DFT results

We ran DFT-PBEsol on Co5IrSc6 [Cmmm, no. 65] and found that its DOS near EF (about ±0.4 eV) is 0.512 states/eV per atom, its electron spin polarization in an energy window around EF is 4.93 %, its Hill shear modulus is 60.73 GPa, its isotropic Young's modulus in the Voigt–Reuss–Hill (VRH) scheme is 158.6 GPa, its largest local spin magnetic moment μ_spin is 0.160 Bohr magnetons and its isotropic Poisson ratio (VRH) is 0.305.
When Ni3PdTi2HfP4 [Pm, no. 6] (+2% (001) biaxial strain, out-of-plane dimension fixed) is calculated with SCAN, the DOS near EF (about ±0.4 eV) is 0.355 states/eV per atom.
We ran DFT (LDA) on Ni2WTiSi2 [P21/m, no. 11] and found that its DOS near EF (about ±0.4 eV) is 0.627 states/eV per atom.
We ran DFT-r2SCAN on W5Ge3 [I4/mcm, no. 140] (shear strain of +4.5% between the [100] and [001] directions) and found that its DOS near EF (about ±0.4 eV) is 0.571 states/eV per atom, its strain energy is 7.559 meV atom⁻¹ and its τ_shear is 3.556 GPa.
When CdV3N2 [P63/mmc, no. 194] is calculated with DFT-r2SCAN, the DOS near EF (about ±0.4 eV) is 0.645 states/eV per atom.
We ran DFT-PBEsol on Hf3C2Sb [P63/mmc, no. 194] (biaxially strained by -0.75% in the (0001) plane) and found that its DOS near EF (about ±0.4 eV) is 0.318 states/eV per atom, its strain energy is 1.928 meV atom⁻¹ and its average in-plane stress (tensile positive) is -2.679 GPa.
We ran DFT-PBEsol on Au3Pd4Cr [I4/mmm, no. 139] (spins antiparallel between neighbouring (001) planes) (remark: doubtful) and found that its DOS near EF (about ±0.4 eV) is 0.862 states/eV per atom, its largest local spin magnetic moment μ_spin is 3.001 Bohr magnetons and its energy relative to the FM-initialized state is 41.98 meV per Cr atom.
When Ni5Pd4CoFe [Cm, no. 8] (biaxially strained by +3% in the (001) plane) is calculated with DFT-HSE06, the DOS near EF (about ±0.4 eV) is 0.306 states/eV per atom, the electron spin polarization in an energy window around EF is -29.42 % and the largest local spin magnetic moment μ_spin is 3.553 Bohr magnetons.